Calculated properties

[r2SCAN+rVV10] anatase cell of 16 TiO2 units in which beryllium replaces 1 of the titanium atoms and 1 oxygen atom is missing, most stable configuration found, fully relaxed cell (remark: this method missed its lab check; the rutile cell is partly reconstructed; the rutile cell can't hold a distortion that may lower it; these methods wrongly put other TiO2 phases below rutile): total energy referenced to the rutile polymorph = 28.2 meV per formula unit
[rev-vdW-DF2] CH3N(CH)CH3(ads) on Rh(111) (remark: this method missed its lab check): formation energy taking CH4(g), NH3(g) and H2(g) as reference states = 1.97 eV
[LC-ωPBE-D3(BJ)/SMD//B3LYP-D4] the aqueous cleavage of the B-O bond of B(OH)2-OB(OH)2 (a cluster model of B2O3) by HF, 3 further explicit waters, etchant at 1 mol/L, associative path (remark: this method missed its lab check; in ωB97M-V/SMD it lies below a neighboring minimum, so is no barrier from that side): ΔG(separated reactants → TS2) at 25 °C (H transfer) = 25.8 kJ/mol
[rev-vdW-DF2] Ni(CO) on the mixed aluminum/nickel-terminated NiAl (110) surface: nearest-neighbor distance from adsorbate Ni to surface Ni = 2.31 Å, shortest Ni–Al bond length between adsorbate and surface = 2.52 Å, d_Ni–C of the adsorbed species = 1.75 Å, d_C–O of the adsorbed species = 1.15 Å
[PBEsol ΔSCF on r2SCAN geometries] cubic CaF2, defect pair of O at the F position and interstitial H (O_F–H_i), charge 0, atom: F with 4 Ca at 2.33 to 2.43 Å and 1 O at 2.69 Å, 2.3 Å from the defect (remark: such values missed their lab check, which had only other elements): E_B(F 1s) − E_B(F 1s, perfect crystal) = -0.17 eV
[r2SCAN-D4//ωB97X-D3(BJ)] intermediate minimum on the potential energy surface for the gas-phase ligand exchange BCl3 + AlH(CH3)2 → BHCl2 + Al(CH3)2Cl, 2S+1 = 1, both reactant-side and product-side bonds present (remark: not checked against measurements): enthalpy at 298 K with respect to the infinitely separated reactants = -119.2 kJ/mol
[PBEsol + Boltzmann transport] body-centred cubic tungsten (100) substrate with a thin melt-quenched TaN coating, layer coverage 44 nm⁻², mean over 2 configurations, surface supercell area 161 Å² (remark: the same calculation in r2SCAN missed its lab check; a learned potential made the layer; the bare face reconstructs in this cell): 1 - p (0 for a specular surface) = 0.705, surface-scattering contribution to the resistivity–thickness product per surface, thick-film limit = 12.20 μΩ cm nm
[vdW-DF2] AlMeCl2 adsorbed on bare Ru(0001), adsorbed as the whole molecule, 0.99 per square nanometre (remark: at best metastable, as a reacted form is lower in r2SCAN+rVV10): shortest bond from adsorbate Al to surface Ru = 2.59 Å